Relaxed structures from a DFT study of interstitial H near the interface of GeO2 on Ge(111)

They can include metastable forms and reference structures, such as a clean host or a free molecule. Learned potentials proposed many of the starting structures, and made any amorphous part.

A periodic cell (Ge119H5O64, charge -1), relaxed in r2SCAN:
188
Lattice="12.0419 0 0 -2.007 10.4286 0 0.332 0.7601 27.855" pbc="T T T"
Ge 4.223 0.222 0.763
Ge 6.188 3.694 0.823
Ge 4.103 7.228 0.876
Ge 11.926 0.305 0.964
Ge 2.097 3.621 0.954
Ge -0.021 7.158 0.965
Ge 10.103 3.753 1.137
Ge 8.13 0.24 1.167
Ge 8.175 7.286 1.22
Ge 0.05 9.576 1.401
Ge 4.16 2.528 1.645
Ge 2.084 6.022 1.601
Ge 6.095 6.041 1.628
Ge 0.07 2.572 1.841
Ge 4.082 9.476 1.807
Ge 8.092 2.578 1.862
Ge 10.103 6.033 1.993
Ge 8.081 9.549 2.045
Ge 0.07 9.528 3.962
Ge 4.121 2.533 4.14
Ge 2.085 6.028 4.103
Ge 6.102 6.014 4.13
Ge 0.102 2.561 4.28
Ge 8.094 2.575 4.304
Ge 4.091 9.493 4.251
Ge 10.115 6.01 4.403
Ge 8.106 9.523 4.432
Ge 2.11 1.359 5.004
Ge 4.083 4.864 4.957
Ge 2.034 8.346 4.973
Ge 10.163 8.373 5.024
Ge 6.088 1.385 5.064
Ge 10.111 1.44 5.12
Ge 0.127 4.872 5.083
Ge 8.049 4.888 5.115
Ge 6.077 8.302 5.074
Ge -0.855 8.982 7.122
Ge 4.104 4.9 7.433
Ge 2.103 1.43 7.496
Ge 6.08 1.369 7.519
Ge 0.119 4.844 7.528
Ge 2.098 8.293 7.474
Ge 6.106 8.339 7.524
Ge 10.079 1.454 7.554
Ge 8.015 4.859 7.566
H 9.309 7.756 7.995
Ge 12.083 0.329 8.328
Ge 2.151 3.744 8.329
Ge 6.021 3.681 8.328
Ge 10.082 3.774 8.298
Ge 0.115 7.124 8.339
Ge 4.116 7.184 8.308
Ge 2.073 10.628 8.274
Ge 6.089 10.644 8.3
Ge 7.979 7.12 8.461
Ge 10.088 3.762 10.738
Ge 6.098 10.637 10.749
Ge 2.118 10.652 10.729
Ge 2.124 3.725 10.806
Ge 6.016 3.705 10.793
Ge 0.067 7.143 10.777
Ge 4.071 7.124 10.78
Ge 10.087 10.697 10.767
Ge 8.02 7.168 10.916
Ge 8.061 2.559 11.448
Ge 0.078 9.5 11.428
Ge 0.059 2.615 11.53
Ge 4.096 9.441 11.544
Ge 10.076 6.051 11.65
Ge 4.065 2.484 11.717
Ge 2.061 6.023 11.711
Ge 8.093 9.521 11.656
Ge 6.01 5.979 11.755
Ge 8.071 2.592 13.85
Ge 0.085 9.477 13.823
Ge 0.06 2.649 13.963
Ge 4.152 9.418 13.985
Ge 10.049 6.043 14.113
Ge 8.119 9.544 14.14
Ge 4.065 2.42 14.245
Ge 2.03 6.053 14.215
Ge 6.008 5.926 14.253
Ge 1.907 1.284 14.743
Ge 10.062 1.522 14.681
Ge 6.221 1.279 14.754
Ge 8.076 4.803 14.842
Ge 10.183 8.397 14.792
Ge 2.063 8.462 14.805
Ge 6.152 8.294 14.913
Ge -0.018 4.907 14.959
Ge 3.935 4.724 15.061
O 6.872 0.745 16.347
H 8.248 4.613 16.345
O 1.281 1.067 16.421
O 9.904 2.126 16.366
O 10.623 8.575 16.541
O 1.933 8.964 16.544
O 6.492 8.304 16.692
O 3.755 4.335 16.799
O 4.017 7.285 17.259
Ge 0.21 5.217 17.412
Ge -1.278 10.115 17.352
O 1.454 6.438 17.602
O 6.252 5.629 17.696
Ge 5.656 7.272 17.826
Ge 2.435 7.834 17.785
Ge 10.161 1.47 17.946
O 9.143 10.458 17.942
Ge 6.986 1.266 17.991
O 6.316 2.88 18.01
O 1.146 3.88 18.131
Ge 2.887 3.865 18.219
O 10.918 5.834 18.378
O 3.273 2.191 18.57
O -0.108 9.99 18.647
O 8.594 1.159 18.656
O 10.981 2.729 18.837
Ge 6.792 4.366 18.772
O 8.528 4.391 18.903
O 4.035 10.539 18.864
O 8.572 7.198 19.294
Ge 9.535 5.732 19.414
O 2.458 8.357 19.444
Ge 2.479 0.964 19.537
O 3.47 4.893 19.53
O 5.817 7.797 19.481
Ge 3.09 9.84 20.127
Ge 7.36 7.94 20.317
Ge 11.772 2.549 20.387
O 6.139 4.387 20.396
O 7.703 9.64 20.381
O 1.119 1.509 20.468
O 1.743 10.843 20.6
Ge 4.48 4.618 20.918
O 0.289 4.07 21.011
O 9.94 5.557 21.092
O 10.472 1.897 21.363
O 4.066 9.561 21.532
O 0.435 6.756 21.688
Ge 7.926 10.711 21.733
O 3.922 3.253 21.86
Ge -0.572 5.311 21.91
O 4.523 6.035 21.928
O 7.235 7.121 21.864
O 0.232 9.538 22.602
O 9.264 9.983 22.599
O 6.426 10.793 22.609
Ge 5.877 6.642 22.86
Ge 0.807 7.915 22.925
Ge 3.897 9.027 23.186
H 11.219 4.939 23.348
O 2.504 7.974 23.291
O 2.057 1.833 23.41
Ge 3.365 2.99 23.488
H 6.583 11.066 23.525
O 5.252 8.045 23.685
O 6.361 5.405 24.034
Ge 0.044 10.61 23.977
O 2.751 4.475 24.182
O -0.125 7.454 24.335
Ge 9.175 9.793 24.314
O 3.977 10.354 24.326
O 8.745 8.133 24.542
O 4.636 2.416 24.558
O 7.971 10.89 24.945
O -1.335 10.266 24.966
O 1.306 10.342 25.16
Ge 4.808 0.809 25.269
O 9.907 3.113 25.731
Ge 2.912 5.071 25.817
Ge 6.165 5.48 25.787
Ge 0.391 6.74 25.827
O -0.159 5.082 25.875
O 9.218 5.784 25.874
O 2.125 6.625 25.941
Ge 8.484 7.344 26.06
O 4.509 5.545 26.282
O 6.778 7.039 26.298
Ge 10.084 1.49 26.357
Ge 10.325 4.6 26.573
O 5.237 0.965 26.935
O 6.833 4.273 26.881
O 2.354 3.962 27.041
O -0.21 7.737 27.103
O 8.669 0.993 27.243
O 11.634 1.37 27.155
H 4.422 8.145 27.214
O 8.919 8.417 27.348

A periodic cell (Ge119H5O64, charge -1), relaxed in r2SCAN:
188
Lattice="12.0419 0 0 -2.007 10.4286 0 0.332 0.7601 27.855" pbc="T T T"
Ge 4.223 0.223 0.775
Ge 6.198 3.695 0.812
Ge 2.104 3.627 0.936
Ge 4.118 7.227 0.853
Ge 11.927 0.313 0.969
Ge -0.007 7.165 0.96
Ge 10.104 3.758 1.137
Ge 8.142 0.237 1.161
Ge 8.184 7.288 1.205
Ge 0.041 9.576 1.441
Ge 4.167 2.535 1.633
Ge 2.098 6.029 1.582
Ge 6.106 6.041 1.62
Ge 0.079 2.584 1.83
Ge 4.089 9.47 1.788
Ge 8.098 2.571 1.852
Ge 10.116 6.045 1.973
Ge 8.093 9.544 2.04
Ge 0.113 9.566 3.999
Ge 4.147 2.553 4.127
Ge 2.098 6.038 4.081
Ge 6.116 6.026 4.121
Ge 4.114 9.508 4.226
Ge 0.105 2.578 4.268
Ge 8.105 2.59 4.289
Ge 10.139 6.048 4.379
Ge 8.136 9.532 4.426
Ge 2.128 1.407 4.988
Ge 4.093 4.88 4.951
Ge 2.056 8.354 4.952
Ge 10.217 8.411 5.036
Ge 6.102 1.39 5.053
Ge 10.122 1.449 5.108
Ge 0.137 4.893 5.062
Ge 8.08 4.905 5.086
Ge 6.093 8.317 5.055
Ge 4.115 4.896 7.427
Ge 2.014 8.306 7.445
Ge 2.135 1.434 7.475
Ge 6.077 1.356 7.504
Ge 10.131 1.427 7.542
Ge 8.092 4.838 7.523
Ge 0.13 4.869 7.506
Ge 6.053 8.348 7.498
Ge 10.252 8.454 7.473
H 8.898 7.813 7.864
Ge 8.113 0.226 8.278
Ge 0.123 0.309 8.303
Ge 2.147 3.746 8.316
Ge 6.056 3.674 8.3
Ge 10.13 3.75 8.29
Ge 0.062 7.147 8.334
Ge 4.032 7.2 8.279
Ge 2.079 10.621 8.271
Ge 7.057 6.589 8.819
Ge 10.098 3.773 10.732
Ge 2.127 10.661 10.728
Ge 6.112 10.651 10.732
Ge 2.141 3.729 10.8
Ge 6.034 3.745 10.772
Ge 4.096 7.128 10.763
Ge 0.086 7.155 10.778
Ge 10.116 10.716 10.755
Ge 8.073 7.202 10.942
Ge 8.064 2.571 11.436
Ge 0.093 9.511 11.432
Ge 0.071 2.633 11.519
Ge 4.112 9.447 11.528
Ge 4.095 2.498 11.704
Ge 2.086 6.037 11.697
Ge 10.106 6.059 11.658
Ge 8.116 9.554 11.652
Ge 6.044 6.007 11.793
Ge 8.08 2.6 13.841
Ge 0.098 9.475 13.826
Ge 0.067 2.639 13.955
Ge 4.167 9.419 13.974
Ge 10.065 6.035 14.119
Ge 8.129 9.554 14.139
Ge 4.074 2.427 14.234
Ge 2.036 6.041 14.207
Ge 6 5.919 14.291
Ge 1.92 1.284 14.737
Ge 6.228 1.282 14.74
Ge 10.064 1.525 14.682
Ge 10.192 8.396 14.789
Ge 2.079 8.455 14.794
Ge 8.082 4.805 14.851
Ge 6.163 8.293 14.918
Ge -0.008 4.895 14.963
Ge 3.944 4.725 15.077
O 6.875 0.756 16.338
H 8.284 4.599 16.348
O 1.299 1.072 16.419
O 9.929 2.149 16.365
O 10.627 8.582 16.538
O 1.943 8.955 16.534
O 6.492 8.332 16.702
O 3.747 4.322 16.809
O 4.024 7.276 17.257
Ge -1.27 10.122 17.347
Ge 0.217 5.208 17.417
O 1.463 6.429 17.602
O 6.266 5.637 17.689
Ge 5.664 7.278 17.823
Ge 2.443 7.828 17.779
Ge 10.168 1.481 17.942
O 9.153 10.472 17.941
Ge 6.989 1.273 17.983
O 6.317 2.886 18.012
O 1.146 3.877 18.155
Ge 2.887 3.86 18.233
O 10.927 5.838 18.38
O 8.598 1.166 18.645
O 3.279 2.189 18.588
O -0.102 9.989 18.645
O 10.979 2.737 18.847
Ge 6.799 4.373 18.766
O 8.534 4.394 18.899
O 4.042 10.543 18.859
O 8.583 7.202 19.299
Ge 9.543 5.733 19.413
O 2.467 8.356 19.436
Ge 2.482 0.957 19.543
O 3.474 4.895 19.537
O 5.821 7.79 19.483
Ge 3.099 9.839 20.12
Ge 7.364 7.943 20.314
Ge 11.777 2.548 20.392
O 6.149 4.399 20.393
O 7.695 9.646 20.371
O 1.118 1.499 20.471
O 1.749 10.833 20.604
Ge 4.491 4.621 20.918
O 0.3 4.062 21.026
O 9.946 5.549 21.091
O 10.474 1.899 21.369
O 4.078 9.561 21.526
O 0.439 6.753 21.68
Ge 7.923 10.713 21.724
O 3.944 3.251 21.861
Ge -0.567 5.309 21.911
O 4.528 6.036 21.931
O 7.24 7.133 21.866
O 0.221 9.536 22.584
O 9.259 9.976 22.585
O 6.425 10.793 22.607
Ge 5.882 6.648 22.858
Ge 0.809 7.918 22.911
Ge 3.902 9.032 23.18
O 2.505 7.984 23.28
O 2.059 1.835 23.398
H 11.222 4.947 23.351
H 8.592 0.652 23.518
Ge 3.369 2.99 23.482
O 5.251 8.046 23.688
O 6.371 5.41 24.029
Ge 0.041 10.61 23.957
O 2.752 4.477 24.171
O -0.12 7.458 24.325
Ge 9.174 9.795 24.3
O 3.977 10.358 24.324
O 8.736 8.137 24.532
O 4.629 2.417 24.566
O -1.336 10.267 24.95
O 7.983 10.904 24.935
O 1.303 10.332 25.137
Ge 4.799 0.804 25.264
O 9.933 3.121 25.737
Ge 2.916 5.075 25.804
Ge 6.171 5.478 25.78
Ge 0.407 6.768 25.823
O -0.145 5.111 25.899
O 9.226 5.789 25.867
O 2.141 6.636 25.929
Ge 8.485 7.347 26.05
O 4.515 5.535 26.276
O 6.782 7.036 26.298
Ge 10.108 1.493 26.352
Ge 10.336 4.614 26.576
O 5.207 0.947 26.937
O 6.841 4.27 26.872
O 2.355 3.966 27.026
O -0.168 7.798 27.087
O 8.696 0.986 27.239
O 11.659 1.365 27.15
H 4.437 8.142 27.191
O 8.929 8.421 27.334

A periodic cell (Ge119H5O64, net moment 1 μB), relaxed in r2SCAN:
188
Lattice="12.0419 0 0 -2.007 10.4286 0 0.332 0.7601 27.855" pbc="T T T"
Ge 4.255 0.232 0.751
Ge 6.216 3.701 0.809
Ge 2.122 3.631 0.935
Ge 4.132 7.238 0.855
Ge 11.95 0.319 0.966
Ge 0.007 7.168 0.963
Ge 10.123 3.771 1.136
Ge 8.167 0.25 1.177
Ge 8.199 7.296 1.205
Ge 0.079 9.588 1.402
Ge 4.186 2.539 1.623
Ge 2.114 6.033 1.577
Ge 6.121 6.049 1.607
Ge 0.094 2.591 1.826
Ge 4.115 9.481 1.792
Ge 8.119 2.59 1.858
Ge 10.126 6.052 1.987
Ge 8.117 9.55 2.048
Ge 0.15 9.574 3.96
Ge 4.16 2.553 4.115
Ge 2.109 6.036 4.076
Ge 6.121 6.027 4.109
Ge 4.141 9.513 4.234
Ge 0.12 2.578 4.261
Ge 8.12 2.602 4.296
Ge 10.147 6.044 4.398
Ge 8.154 9.535 4.438
Ge 4.103 4.878 4.941
Ge 2.085 8.354 4.941
Ge 2.142 1.403 4.976
Ge 10.257 8.425 4.995
Ge 6.115 1.401 5.053
Ge 10.136 1.455 5.104
Ge 0.149 4.889 5.063
Ge 8.071 4.918 5.107
Ge 6.114 8.305 5.066
Ge 4.098 4.891 7.414
Ge 2.083 8.322 7.435
Ge 10.499 8.585 7.386
Ge 6.094 1.358 7.502
Ge 10.123 1.438 7.534
Ge 2.155 1.452 7.46
Ge 0.112 4.868 7.505
Ge 6.025 8.329 7.517
Ge 8.008 4.804 7.555
H 9.11 7.778 7.939
Ge 0.136 0.361 8.314
Ge 6.001 3.659 8.337
Ge 2.135 3.75 8.331
Ge 10.098 3.763 8.308
Ge 0.156 7.153 8.34
Ge 4.051 7.17 8.312
Ge 2.089 10.632 8.284
Ge 6.115 10.645 8.301
Ge 7.755 6.989 8.55
Ge 10.082 3.756 10.744
Ge 6.094 10.642 10.747
Ge 2.114 10.652 10.737
Ge 2.116 3.712 10.811
Ge 6.007 3.704 10.799
Ge 4.043 7.125 10.787
Ge 0.057 7.153 10.785
Ge 10.101 10.688 10.762
Ge 7.986 7.151 10.965
Ge 0.082 9.501 11.446
Ge 0.049 2.607 11.534
Ge 8.052 2.56 11.453
Ge 4.095 9.443 11.545
Ge 8.087 9.524 11.647
Ge 4.06 2.481 11.729
Ge 2.041 6.014 11.718
Ge 10.066 6.044 11.65
Ge 5.973 5.968 11.783
Ge 0.078 9.472 13.838
Ge 8.058 2.589 13.853
Ge 0.045 2.633 13.97
Ge 4.145 9.416 13.985
Ge 10.038 6.033 14.118
Ge 8.111 9.536 14.137
Ge 2.005 6.043 14.226
Ge 4.053 2.416 14.257
Ge 5.977 5.913 14.279
Ge 10.045 1.512 14.684
Ge 1.896 1.277 14.753
Ge 6.21 1.274 14.758
Ge 8.059 4.799 14.841
Ge 10.175 8.389 14.795
Ge 2.059 8.457 14.806
Ge 6.14 8.285 14.912
Ge -0.037 4.888 14.969
Ge 3.913 4.718 15.077
O 6.871 0.747 16.343
H 8.242 4.608 16.341
O 1.265 1.062 16.424
O 9.89 2.118 16.364
O 10.618 8.571 16.537
O 1.953 8.979 16.535
O 6.479 8.303 16.686
O 3.732 4.314 16.804
O 4.009 7.267 17.253
Ge 0.2 5.213 17.421
Ge -1.295 10.108 17.358
O 1.428 6.459 17.514
O 6.245 5.622 17.683
Ge 5.649 7.265 17.824
Ge 2.431 7.831 17.775
Ge 10.146 1.463 17.948
O 9.117 10.443 17.923
Ge 6.97 1.261 17.993
O 6.303 2.876 18.01
O 1.142 3.899 18.16
Ge 2.882 3.853 18.238
O 10.917 5.845 18.383
O 3.255 2.177 18.576
O 8.579 1.157 18.657
O -0.127 9.982 18.651
O 10.985 2.716 18.826
Ge 6.791 4.363 18.765
O 4.014 10.525 18.847
O 8.529 4.391 18.878
O 8.56 7.195 19.283
Ge 9.526 5.732 19.41
O 2.443 8.342 19.435
Ge 2.464 0.951 19.548
O 3.479 4.889 19.533
O 5.81 7.794 19.476
Ge 3.081 9.826 20.12
Ge 7.355 7.942 20.31
Ge 11.761 2.548 20.388
O 6.149 4.393 20.392
O 7.698 9.641 20.371
O 1.106 1.504 20.477
O 1.734 10.826 20.601
Ge 4.492 4.615 20.921
O 0.274 4.069 21.011
O 9.925 5.555 21.088
O 10.45 1.9 21.353
O 4.067 9.545 21.518
O 0.419 6.758 21.684
Ge 7.916 10.712 21.725
O 3.936 3.246 21.859
Ge -0.587 5.312 21.908
O 4.529 6.03 21.933
O 7.236 7.131 21.861
O 0.23 9.542 22.603
O 9.263 9.994 22.587
O 6.418 10.777 22.606
Ge 5.883 6.646 22.858
Ge 0.803 7.917 22.918
Ge 3.896 9.022 23.175
H 11.203 4.944 23.346
O 2.5 7.973 23.284
O 2.064 1.839 23.415
H 8.575 0.649 23.515
Ge 3.375 2.992 23.486
O 5.247 8.041 23.689
O 6.379 5.415 24.035
Ge 0.048 10.614 23.977
O 2.768 4.484 24.175
O -0.117 7.457 24.338
Ge 9.178 9.803 24.3
O 3.975 10.356 24.309
O 8.734 8.146 24.532
O 4.64 2.422 24.568
O 7.985 10.909 24.943
O -1.334 10.265 24.962
O 1.306 10.348 25.167
Ge 4.813 0.808 25.259
O 9.933 3.126 25.749
Ge 2.932 5.078 25.808
Ge 6.183 5.484 25.783
Ge 0.419 6.76 25.827
O -0.128 5.1 25.899
O 9.244 5.801 25.871
O 2.153 6.636 25.948
Ge 8.496 7.356 26.05
O 4.53 5.534 26.295
O 6.797 7.038 26.315
Ge 10.118 1.498 26.356
Ge 10.349 4.621 26.573
O 5.255 0.951 26.927
O 6.861 4.277 26.876
O 2.37 3.968 27.032
O -0.173 7.767 27.104
O 11.669 1.375 27.158
H 4.449 8.158 27.194
O 8.715 0.994 27.26
O 8.943 8.428 27.339

A periodic cell (Ge119H5O64, charge +1), relaxed in r2SCAN:
188
Lattice="12.0419 0 0 -2.007 10.4286 0 0.332 0.7601 27.855" pbc="T T T"
Ge 4.202 0.238 0.762
Ge 6.191 3.702 0.808
Ge 4.108 7.243 0.847
Ge 2.094 3.643 0.929
Ge 11.918 0.325 0.977
Ge -0.014 7.175 0.964
Ge 10.101 3.773 1.126
Ge 8.141 0.259 1.172
Ge 8.181 7.298 1.204
Ge 0.025 9.58 1.458
Ge 4.153 2.549 1.617
Ge 2.091 6.043 1.573
Ge 6.1 6.053 1.594
Ge 0.069 2.6 1.823
Ge 4.078 9.497 1.758
Ge 8.098 2.597 1.851
Ge 10.109 6.051 1.972
Ge 8.087 9.55 2.047
Ge 0.072 9.558 4.036
Ge 4.122 2.556 4.109
Ge 2.081 6.043 4.072
Ge 6.095 6.02 4.099
Ge 4.063 9.545 4.194
Ge 0.099 2.582 4.258
Ge 8.093 2.606 4.286
Ge 10.133 6.036 4.378
Ge 8.119 9.545 4.437
Ge 4.075 4.882 4.93
Ge 2.043 8.356 4.95
Ge 2.111 1.406 4.992
Ge 6.085 1.424 5.043
Ge 6.047 8.335 4.969
Ge 10.112 1.466 5.098
Ge 0.132 4.89 5.067
Ge 8.066 4.924 5.085
Ge 10.162 8.377 5.087
Ge 4.081 4.876 7.399
Ge 2.061 8.368 7.444
Ge 5.74 8.526 7.372
Ge 2.11 1.404 7.473
Ge 10.134 1.427 7.524
Ge 6.07 1.457 7.493
Ge 8.093 4.824 7.532
Ge 0.141 4.87 7.509
Ge 10.235 8.383 7.546
H 7.133 7.843 7.946
Ge 4.099 0.248 8.305
Ge 8.083 0.325 8.32
Ge 12.13 0.271 8.344
Ge 2.13 3.71 8.348
Ge 10.149 3.742 8.323
Ge 3.99 7.138 8.338
Ge 6.031 3.756 8.352
Ge 0.135 7.16 8.363
Ge 8.438 7.021 8.539
Ge 2.15 3.723 10.828
Ge 6.044 3.715 10.809
Ge 10.123 3.766 10.762
Ge 0.122 7.162 10.81
Ge 4.09 7.15 10.809
Ge 2.137 10.67 10.754
Ge 6.122 10.651 10.765
Ge 10.132 10.708 10.789
Ge 8.111 7.189 10.97
Ge 8.091 2.574 11.463
Ge 0.111 9.512 11.467
Ge 0.087 2.622 11.558
Ge 4.121 9.468 11.559
Ge 4.094 2.498 11.745
Ge 2.1 6.022 11.743
Ge 6.052 5.994 11.739
Ge 10.152 6.045 11.703
Ge 8.131 9.553 11.677
Ge 8.091 2.6 13.863
Ge 0.111 9.487 13.858
Ge 0.079 2.645 13.99
Ge 4.178 9.433 13.997
Ge 10.089 6.039 14.163
Ge 8.138 9.548 14.168
Ge 4.089 2.428 14.272
Ge 6.032 5.941 14.251
Ge 2.036 6.062 14.253
Ge 10.078 1.528 14.701
Ge 1.929 1.291 14.772
Ge 6.245 1.29 14.777
Ge 8.095 4.812 14.844
Ge 10.208 8.403 14.814
Ge 2.096 8.48 14.82
Ge 6.166 8.298 14.929
Ge 0.007 4.886 15.007
Ge 3.952 4.736 15.065
H 8.248 4.62 16.347
O 6.916 0.776 16.356
O 1.285 1.082 16.434
O 9.911 2.142 16.371
O 10.647 8.592 16.55
O 2.039 9.032 16.537
O 6.481 8.293 16.7
O 3.755 4.31 16.78
O 4.015 7.232 17.268
O 1.379 6.558 17.425
Ge -1.274 10.129 17.375
Ge 0.23 5.238 17.451
O 6.265 5.608 17.686
Ge 5.656 7.245 17.839
Ge 2.454 7.856 17.776
O 9.134 10.462 17.921
Ge 6.997 1.268 18.018
Ge 10.175 1.491 17.959
O 6.303 2.871 18.059
Ge 2.941 3.864 18.243
O 1.203 3.971 18.214
O 10.937 5.858 18.398
O 3.281 2.18 18.562
O 8.61 1.195 18.675
O -0.098 9.997 18.658
O 11.046 2.738 18.814
Ge 6.817 4.364 18.787
O 8.557 4.391 18.866
O 4.064 10.497 18.85
O 8.569 7.189 19.298
Ge 9.542 5.732 19.423
O 2.458 8.349 19.439
O 3.564 4.904 19.516
O 5.817 7.774 19.488
Ge 2.497 0.965 19.555
Ge 3.111 9.827 20.128
Ge 7.363 7.943 20.32
Ge 11.794 2.561 20.393
O 6.199 4.42 20.424
O 7.692 9.646 20.354
O 1.142 1.521 20.483
O 1.774 10.844 20.601
Ge 4.534 4.633 20.936
O 0.299 4.076 21.036
O 9.935 5.54 21.099
O 10.465 1.905 21.325
O 4.084 9.538 21.532
O 0.419 6.768 21.687
Ge 7.911 10.724 21.702
O 3.948 3.266 21.86
Ge -0.576 5.317 21.923
O 4.543 6.047 21.946
O 7.245 7.162 21.885
O 0.217 9.555 22.585
O 9.245 9.997 22.577
O 6.412 10.811 22.58
Ge 5.89 6.672 22.875
Ge 0.797 7.935 22.914
Ge 3.892 9.033 23.193
O 2.491 7.992 23.295
O 2.056 1.857 23.399
H 11.214 4.955 23.363
H 8.565 0.706 23.48
Ge 3.368 3.008 23.481
O 5.241 8.054 23.718
O 6.383 5.434 24.049
Ge 0.027 10.63 23.956
O 2.758 4.5 24.174
O -0.126 7.479 24.337
Ge 9.157 9.815 24.288
O 3.962 10.37 24.326
O 8.711 8.16 24.536
O 4.621 2.436 24.577
O -1.355 10.287 24.944
O 7.966 10.919 24.94
O 1.28 10.354 25.149
Ge 4.781 0.817 25.256
O 9.935 3.136 25.747
Ge 2.92 5.091 25.805
Ge 6.169 5.493 25.791
Ge 0.414 6.79 25.826
O -0.137 5.132 25.919
O 9.224 5.811 25.874
O 2.147 6.652 25.959
Ge 8.478 7.369 26.051
O 4.517 5.53 26.311
O 6.783 7.042 26.344
Ge 10.109 1.506 26.35
Ge 10.336 4.637 26.565
O 5.184 0.953 26.939
O 6.847 4.281 26.884
O 2.347 3.982 27.03
O -0.169 7.811 27.1
O 11.654 1.37 27.167
H 4.426 8.16 27.187
O 8.703 1.01 27.261
O 8.933 8.434 27.346

A periodic cell (Ge119H5O64, charge +1), relaxed in r2SCAN:
188
Lattice="12.0419 0 0 -2.007 10.4286 0 0.332 0.7601 27.855" pbc="T T T"
Ge 4.237 0.222 0.761
Ge 6.207 3.693 0.801
Ge 4.124 7.233 0.845
Ge 2.113 3.628 0.929
Ge 11.932 0.313 0.97
Ge -0.001 7.159 0.962
Ge 10.115 3.762 1.123
Ge 8.154 0.246 1.17
Ge 8.192 7.287 1.2
Ge 0.053 9.574 1.418
Ge 4.175 2.535 1.614
Ge 2.108 6.029 1.569
Ge 6.113 6.042 1.59
Ge 0.085 2.588 1.819
Ge 8.113 2.585 1.847
Ge 4.104 9.475 1.783
Ge 10.118 6.039 1.975
Ge 8.1 9.539 2.044
Ge 0.134 9.566 3.984
Ge 4.153 2.546 4.104
Ge 2.103 6.03 4.068
Ge 6.111 6.019 4.094
Ge 4.126 9.513 4.225
Ge 0.115 2.572 4.252
Ge 8.112 2.593 4.282
Ge 10.141 6.022 4.384
Ge 8.129 9.534 4.434
Ge 4.096 4.869 4.929
Ge 2.079 8.346 4.94
Ge 2.135 1.403 4.976
Ge 6.109 1.4 5.043
Ge 6.094 8.296 5.05
Ge 10.217 8.399 4.991
Ge 10.13 1.455 5.093
Ge 0.147 4.882 5.055
Ge 8.063 4.91 5.086
Ge 4.084 4.864 7.4
Ge 2.091 8.346 7.435
Ge 10.49 8.56 7.411
Ge 2.151 1.429 7.46
Ge 6.104 1.381 7.491
Ge 10.111 1.438 7.519
Ge 8.037 4.804 7.533
Ge 0.12 4.852 7.495
Ge 6.008 8.338 7.498
H 9.09 7.786 7.904
Ge 8.114 0.229 8.313
Ge 0.108 0.355 8.34
Ge 2.126 3.724 8.346
Ge 6.006 3.679 8.343
Ge 10.112 3.759 8.325
Ge 4.037 7.135 8.321
Ge 2.103 10.651 8.302
Ge 0.165 7.136 8.366
Ge 7.753 7.006 8.537
Ge 2.126 3.71 10.826
Ge 6.016 3.703 10.805
Ge 10.092 3.754 10.758
Ge 4.053 7.129 10.796
Ge 0.083 7.157 10.81
Ge 6.102 10.646 10.757
Ge 2.125 10.657 10.751
Ge 10.111 10.693 10.788
Ge 8.037 7.178 10.971
Ge 8.06 2.563 11.463
Ge 0.095 9.507 11.461
Ge 0.061 2.613 11.553
Ge 4.106 9.448 11.553
Ge 4.071 2.484 11.745
Ge 2.063 6.011 11.739
Ge 10.097 6.041 11.665
Ge 8.096 9.544 11.673
Ge 5.998 5.976 11.765
Ge 8.068 2.591 13.862
Ge 0.089 9.479 13.852
Ge 0.055 2.638 13.985
Ge 4.157 9.421 13.99
Ge 10.057 6.037 14.132
Ge 2.011 6.052 14.248
Ge 8.12 9.54 14.162
Ge 4.065 2.417 14.272
Ge 6.001 5.924 14.271
Ge 10.055 1.519 14.698
Ge 1.905 1.282 14.767
Ge 6.223 1.278 14.772
Ge 8.074 4.804 14.841
Ge 10.187 8.394 14.806
Ge 2.074 8.47 14.814
Ge 6.146 8.29 14.924
Ge -0.026 4.885 14.99
Ge 3.925 4.724 15.072
O 6.893 0.758 16.35
H 8.25 4.617 16.343
O 1.262 1.067 16.428
O 9.891 2.13 16.369
O 10.632 8.576 16.541
O 2.012 9.019 16.532
O 6.468 8.293 16.695
O 3.741 4.306 16.79
O 4.004 7.234 17.262
Ge 0.208 5.231 17.437
O 1.379 6.534 17.422
Ge -1.295 10.113 17.368
O 6.252 5.609 17.679
Ge 5.644 7.245 17.834
Ge 2.438 7.846 17.771
O 9.11 10.442 17.907
Ge 6.978 1.26 18.009
Ge 10.154 1.473 17.955
O 6.295 2.868 18.036
Ge 2.912 3.852 18.242
O 1.174 3.953 18.191
O 10.925 5.855 18.395
O 3.255 2.169 18.56
O 8.588 1.176 18.669
O -0.124 9.984 18.656
O 11.024 2.716 18.815
Ge 6.803 4.359 18.773
O 4.034 10.5 18.845
O 8.543 4.386 18.86
O 8.556 7.186 19.286
Ge 9.528 5.729 19.415
O 2.441 8.339 19.434
O 3.527 4.887 19.525
O 5.806 7.777 19.482
Ge 2.473 0.952 19.553
Ge 3.09 9.82 20.124
Ge 7.354 7.939 20.313
Ge 11.772 2.549 20.394
O 6.18 4.408 20.406
O 7.689 9.64 20.357
O 1.121 1.51 20.485
O 1.75 10.831 20.597
Ge 4.519 4.618 20.931
O 0.279 4.069 21.024
O 9.922 5.542 21.092
O 10.447 1.898 21.334
O 4.068 9.533 21.524
O 0.411 6.76 21.685
Ge 7.906 10.712 21.71
O 3.955 3.248 21.864
Ge -0.59 5.311 21.915
O 4.536 6.034 21.939
O 7.239 7.146 21.873
O 0.224 9.546 22.597
O 9.248 9.989 22.576
O 6.407 10.784 22.59
Ge 5.885 6.657 22.866
Ge 0.797 7.921 22.915
Ge 3.89 9.02 23.184
O 2.492 7.975 23.292
O 2.067 1.845 23.408
H 11.199 4.947 23.354
H 8.559 0.67 23.494
Ge 3.379 2.994 23.487
O 5.241 8.042 23.705
O 6.38 5.422 24.042
Ge 0.039 10.62 23.969
O 2.773 4.489 24.175
O -0.122 7.464 24.34
Ge 9.167 9.803 24.287
O 3.964 10.356 24.319
O 8.727 8.145 24.53
O 4.632 2.425 24.585
O -1.348 10.277 24.949
O 7.972 10.901 24.941
O 1.289 10.348 25.167
Ge 4.795 0.804 25.261
O 9.936 3.122 25.745
Ge 2.932 5.08 25.806
Ge 6.178 5.484 25.786
Ge 0.42 6.767 25.824
O -0.127 5.107 25.907
O 9.237 5.799 25.872
O 2.153 6.637 25.96
Ge 8.492 7.356 26.047
Ge 10.113 1.492 26.349
O 4.528 5.527 26.312
O 6.795 7.032 26.334
Ge 10.346 4.62 26.561
O 5.222 0.934 26.939
O 6.858 4.271 26.876
O 2.363 3.968 27.03
O -0.172 7.775 27.104
O 11.658 1.365 27.165
H 4.438 8.159 27.185
O 8.708 0.994 27.258
O 8.943 8.423 27.342
